MgZn2Te3 (Imm2) was studied in HSE06, where its lowest q = 0 optical phonon frequency ν_opt (minus sign if imaginary) equals 54.76 cm-1.
Within r2SCAN, SnAg2MgSe4 (P-42m) (uniaxially strained by +3% along [001], zero transverse strain) is found to have a lowest q = 0 optical phonon frequency ν_opt (minus sign if imaginary) of 22.34 cm-1.
Within PBEsol, CsYIn2I4Br2 (P1) is found to have a lowest q = 0 optical phonon frequency ν_opt (minus sign if imaginary) of 24.44 cm-1, a ⟨ε_∞⟩ of 4.454 and a mean long-wavelength refractive index of 2.111.
Co2AlGe2 (P-3m1) was studied in SevenNet-l3i5 (machine-learned potential), where its lowest q = 0 optical phonon frequency ν_opt (minus sign if imaginary) equals 113.4 cm-1.
Within MACE-MPA-0 (machine-learned potential), ZnNiRuY2 (Imm2) ((001) in-plane biaxial strain of +2%, no out-of-plane cell relaxation) is found to have a lowest q = 0 optical phonon frequency ν_opt (minus sign if imaginary) of 86.78 cm-1.
As measured, unstrained CdSiP2 (chalcopyrite, I-42d) has a thermal conductivity of 13.6 W/(m K) (single crystal). Within r2SCAN, cadmium silicon phosphide (I-42d) (-1% biaxial strain parallel to (001)) is found to have a lowest q = 0 optical phonon frequency ν_opt (minus sign if imaginary) of 69.32 cm-1, a Tr(κ_L)/3 at 300 K of 14.22 W/m·K, a lattice thermal conductivity κ_⊥ (normal to c) at 300 K of 14.49 W/m·K, a κ_L along the c axis at 300 K of 13.69 W/m·K and a Tr(κ_L)/3 at 300 K with zero isotopic mass variance of 14.68 W/m·K.
Within PBEsol, MgO2 (Pa-3) (-4.5% biaxial strain in the (001) plane) is found to have a lowest q = 0 optical phonon frequency ν_opt (minus sign if imaginary) of 197.6 cm-1.
In3RuFe2 (P4/mmm) was studied in r2SCAN (remark: doubtful), where its lowest q = 0 optical phonon frequency ν_opt (minus sign if imaginary) equals 61.12 cm-1.
ordered Rb0.5K0.5Br (R-3m) was studied in LDA, where its lowest q = 0 optical phonon frequency ν_opt (minus sign if imaginary) equals 77.97 cm-1, its ⟨ε_∞⟩ equals 2.749, its mean long-wavelength refractive index equals 1.658 and its double refraction (n_e − n_o) equals 0.002.
Within PBEsol, ScYSi (P4/nmm) is found to have a lowest q = 0 optical phonon frequency ν_opt (minus sign if imaginary) of 110.1 cm-1, a phonon-induced electrical resistivity parallel to the basal plane at 300 K of 87.29 micro-ohm cm, an e-ph resistivity at 300 K (I ∥ c) of 77.81 micro-ohm cm, a λ_ep of 0.362 and an average distance an electron travels between collisions at 300 K of 2.527 nm.
Within PET-OMat-S+D3(BJ) (machine-learned potential), GaScTe3 (Cmc21) is found to have a lowest q = 0 optical phonon frequency ν_opt (minus sign if imaginary) of 36.52 cm-1.
Within PET-OMat-S+D3(BJ) (machine-learned potential), In2ScYN4 (I4/mmm) (under 8 GPa pressure) is found to have a lowest q = 0 optical phonon frequency ν_opt (minus sign if imaginary) of 115.3 cm-1.
Within PET-OMat-S (machine-learned potential), L12 GaFe3 (-1% biaxial strain parallel to (001)) is found to have a lowest q = 0 optical phonon frequency ν_opt (minus sign if imaginary) of 179.4 cm-1.
Within PBEsol, GaMn (Cmcm) ([100]–[010] shear strain: +1.2%) is found to have a lowest q = 0 optical phonon frequency ν_opt (minus sign if imaginary) of 71.50 cm-1.
beta-tin (I41/amd) (+1% strain applied along the [100] axis) was studied in r2SCAN, where its lowest q = 0 optical phonon frequency ν_opt (minus sign if imaginary) equals 47.48 cm-1.
AgTi (Pmma) was studied in HSE06, where its lowest q = 0 optical phonon frequency ν_opt (minus sign if imaginary) equals 83.66 cm-1.
ordered Li2ZrSe1.5S1.5 (Cm) was studied in r2SCAN, where its lowest q = 0 optical phonon frequency ν_opt (minus sign if imaginary) equals 51.89 cm-1, its ⟨ε_∞⟩ equals 5.648 and its mean long-wavelength refractive index equals 2.377.
Within HSE06, RhZr2Mg (P4mm) is found to have a lowest q = 0 optical phonon frequency ν_opt (minus sign if imaginary) of 127.8 cm-1.
GaCd2AuTe4 (I-42m) was studied in HSE06, where its lowest q = 0 optical phonon frequency ν_opt (minus sign if imaginary) equals 27.27 cm-1.
InCu (P6/mmm) was studied in HSEsol, where its lowest q = 0 optical phonon frequency ν_opt (minus sign if imaginary) equals 52.69 cm-1.
Within r2SCAN, In3Al2P2Bi3 (R3m) (on the lattice of In3Al2P2Sb3) is found to have a lowest q = 0 optical phonon frequency ν_opt (minus sign if imaginary) of 17.62 cm-1.
ZrSr6O8 (Fm-3m) (uniaxially strained by +4.5% along [111], zero transverse strain) was studied in r2SCAN, where its lowest q = 0 optical phonon frequency ν_opt (minus sign if imaginary) equals 57.90 cm-1, its ⟨ε_∞⟩ equals 3.371, its mean long-wavelength refractive index equals 1.836 and its double refraction (n_e − n_o) equals 0.017.
Cu4S3O (I-42m) (under 2.5 GPa pressure) was studied in HSE06, where its lowest q = 0 optical phonon frequency ν_opt (minus sign if imaginary) equals 101.7 cm-1.
Within PBEsol, anti-ThCr2Si2-type BiLa2O2 (-0.8% biaxial strain parallel to (001)) is found to have a lowest q = 0 optical phonon frequency ν_opt (minus sign if imaginary) of 63.04 cm-1.
Within PET-OMat-S (machine-learned potential), ZrNbCN (R3m) is found to have a lowest q = 0 optical phonon frequency ν_opt (minus sign if imaginary) of 144.5 cm-1.
Within PBEsol, Ti2N2O (Cmc21) is found to have a lowest q = 0 optical phonon frequency ν_opt (minus sign if imaginary) of 106.0 cm-1, a ⟨ε_∞⟩ of 6.009, a Tr(κ_L)/3 at 300 K of 8.699 W/m·K, a Tr(κ_L)/3 at 300 K with zero isotopic mass variance of 8.739 W/m·K and a mean long-wavelength refractive index of 2.451.
SnBaK2I6 (R3) (+1.6% strain applied along the [11-20] axis) was studied in MACE-MPA-0 (machine-learned potential), where its lowest q = 0 optical phonon frequency ν_opt (minus sign if imaginary) equals 28.39 cm-1.
Within LDA, PbSiCSn (R3m) is found to have a lowest q = 0 optical phonon frequency ν_opt (minus sign if imaginary) of 22.08 cm-1.
Within PET-MAD-S 1.6 (machine-learned potential), ordered Cd0.8Zn0.2S0.2Te0.8 (R3m) ((11-20) in-plane biaxial strain of -1.5%, no out-of-plane cell relaxation) is found to have a lowest q = 0 optical phonon frequency ν_opt (minus sign if imaginary) of 18.64 cm-1.
Within r2SCAN, HfTlS2Cl (P21/m) (-3% strain applied along the [010] axis) is found to have a lowest q = 0 optical phonon frequency ν_opt (minus sign if imaginary) of 26.06 cm-1, a ⟨ε_∞⟩ of 6.103 and a mean long-wavelength refractive index of 2.470.
L10 iron platinum (+2% strain applied along the [100] axis) was studied in HSE06, where its lowest q = 0 optical phonon frequency ν_opt (minus sign if imaginary) equals 161.4 cm-1.
Li3TaO4 (C2/m) (+2% biaxial strain in the (001) plane, other dimensions held) was studied in r2SCAN, where its lowest q = 0 optical phonon frequency ν_opt (minus sign if imaginary) equals 60.28 cm-1, its ⟨ε_∞⟩ equals 3.678 and its mean long-wavelength refractive index equals 1.918.